{"formula": "3-atom Mg cluster on H-passivated Si(111) with one H per surface Si atom", "case": "lowest form found, unreacted with the surface", "xc": "PBEsol", "remark": "the same calculation in r2SCAN+rVV10 missed its lab check; a cluster reacted with the surface in this method; the heaped form may be barely stable, or a saddle", "binding energy per atom against isolated adatoms (positive if bound) [eV]": 0.33, "energy to detach one atom as an isolated adatom [eV]": 0.69, "energy per atom relative to the bulk metal [eV]": 1.26, "binding energy per atom against free atoms (positive if bound) [eV]": 0.46}
{"formula": "CH3OH(ads) → CH2OH(ads) + H(ads) on Al-terminated γ-TiAl(110)", "xc": "rev-vdW-DF2", "remark": "this method missed its lab check", "activation barrier from the adsorbed reactant [eV]": 1.61, "energy of the transition state relative to the gas-phase reactant [eV]": 0.90}
{"formula": "parallel WSe2 bilayer at 50% of the in-plane displacement from AbA BcB to AbA CaC", "case": "sites lettered from the bottom, anions in capitals", "xc": "rev-vdW-DF2", "remark": "not checked against measurements; sensitive to the choice of valence shells", "energy relative to AbA BcB stacking [meV per unit cell]": 16.40, "interlayer spacing between the facing atomic planes [Å]": 3.301}
{"formula": "Al2O3 (amorphous, 7.2 surface OH per nm²)", "case": "Cl atom (in C3H7Cl2Si; bonded to Si; one of 2 alike) of reacted Si(nPr)Cl3 (split into C3H7Cl2Si (on O) and Cl (with no bond to the surface)), coverage 0.90 per nm²", "xc": "r²SCAN on r²SCAN+rVV10 geometries", "remark": "one small patch, and a learned potential made the glass; the surface is metastable, as it has a lower form; other products may be lower", "Bader charge of Cl (ground state) [e]": -0.76, "Bader charge of Cl (with the core hole, counting its charge) [e]": 0.02, "adsorbate's gain of Bader electrons with the core hole (which overstates the charge transfer)": 0.08}
{"formula": "Pd on S's site in free-standing monolayer 1T-SnS2", "xc": "dielectric-dependent range-separated hybrid r²SCAN", "remark": "the same atoms are lower as another defect; such values missed their lab check", "transition level above valence band (+2/+1) [eV]": 0.88, "transition level below conduction band (+2/+1) [eV]": 2.70, "transition level relative to the vacuum level (+2/+1) [eV]": -7.14}
{"formula": "single Rh adatom on a pseudomorphic Ir overlayer two atomic layers thick on Rh(111)", "xc": "r²SCAN+rVV10", "remark": "not checked against measurements; the program warned about an electronic state; the slab's magnetism may be an artefact; the added element's arrangement is assumed", "hopping diffusion barrier in the easiest direction [eV]": 0.208}
{"formula": "surface reaction cyclo[C(CH(CH3)2)CHCHC(CH2)CHCH](a) → cyclo[C(C(CH3)2)CHCHC(CH2)CHCH](a) + H(a) on the Ru(0001) facet", "xc": "harmonic transition-state theory on rev-vdW-DF2", "remark": "this method missed its lab check on barriers", "log10 of the forward rate constant in s⁻¹ (200 °C)": 8.5, "log10 of the forward rate constant in s⁻¹ (300 °C)": 9.2, "log10 of the forward rate constant in s⁻¹ (400 °C)": 9.7, "log10 of the backward rate constant in s⁻¹ (300 °C, per site at unit coverages)": 6.2}
{"formula": "Cu2O", "sg": "Pn-3m, cubic", "case": "Sb on the Cu site (Sb(Cu)), with chemical potentials relative to the elements of 0 eV for Sb and 0 eV for Cu", "xc": "r²SCAN with HSE06 band edges", "remark": "not converged with the cell's size; not checked against measurements", "formation energy with Fermi level at valence band top (charge +2) [eV]": -0.36, "formation energy with Fermi level at valence band top (charge +1) [eV]": 0.19, "formation energy with Fermi level at valence band top (charge 0) [eV]": 1.24, "formation energy with Fermi level at valence band top (charge -1) [eV]": 2.99, "formation energy with Fermi level at valence band top (charge -2) [eV]": 4.92, "formation energy with Fermi level in mid gap [eV]": 1.21}
{"formula": "an isolated pair of neutral Mn and Au atoms", "case": "lowest electronic state found, head-on collision, by centre-of-mass energy", "xc": "scalar-relativistic PBE0", "remark": "not checked against measurements", "distance of closest approach (at 1 eV) [Å]": 1.896, "distance of closest approach (at 3 eV) [Å]": 1.800, "distance of closest approach (at 10 eV) [Å]": 1.615, "distance of closest approach (at 30 eV) [Å]": 1.381, "distance of closest approach (at 100 eV) [Å]": 1.099, "distance of closest approach (at 300 eV) [Å]": 0.868}
{"formula": "amorphous InGaZnO4", "case": "O atom (neighbours Ga at 1.85 Å (which has 4 O), Zn at 1.96 Å (4 O), Zn at 2.03 Å (4 O), In at 2.35 Å (6 O)), defect-free, quenched sample 3, 1 eV broadening, energy scale calibrated to ZnO's measured peak", "xc": "r²SCAN with half a core hole", "remark": "such values missed their lab check; a learned potential made the glass", "onset of the O K-edge absorption (where the cross-section reaches 0.25 Mb) [eV]": 532.29, "centroid of the O K-edge absorption (over 528 to 548 eV) [eV]": 538.73, "peak energy of the O K-edge absorption (1st of 3 peaks) [eV]": 534.5, "peak energy of the O K-edge absorption (2nd of 3 peaks) [eV]": 537.3, "peak energy of the O K-edge absorption (3rd of 3 peaks) [eV]": 546.0}
{"formula": "amorphous Si3N4 film surface with NH2 and NH site densities of 4.3 and 4.3 nm⁻², respectively", "case": "reaction N-H* + HfCp(NMe2)3 → N-Hf(C5H5)(NMe2)2* + HNMe2 (HfCp(NMe2)3 = (cyclopentadienyl)tris(dimethylamido)hafnium) at a full inhibitor layer of butyltrihydroxysilane (bound by Si(nBu)(OH)3 + NH2* → SiC4H11O3* + NH3; 3.4 per nm²), 1.16 nm² cell, gas at 10 Pa", "xc": "transition-state theory on r²SCAN+rVV10", "remark": "not checked against measurements; from a constrained structure, not a true saddle; its edge-sharing tetrahedra may be unusually reactive; one patch of a glass that a learned potential made; the slab has a lower form; with estimated vibrations", "log10 of the prefactor of the reaction from the adsorbed state in s⁻¹ (250 °C)": 11.0, "log10 of the rate constant of the reaction from the adsorbed state in s⁻¹ (250 °C)": -54.7}
{"formula": "a-SiCN:H with 39 at.% H (modeled as Si36N22C28H54)", "case": "reaction Si-N + CH3OH → Si-OCH3 + H-N of one molecule with one Si-N bond, at one 1.75 Å bond picked for a low transition state, with the attacked Si bonded to 1 H and 3 N, and the leaving N to 3 Si at angles of 113° and 122° to the bond", "xc": "PBE0-D3(BJ) on r²SCAN+rVV10 geometries", "remark": "the same calculation in r2SCAN+rVV10 missed its lab check on reaction energies; the glass is a bond-switching model", "reaction energy (from the free gas and the empty glass, negative if favourable) [eV]": -0.38}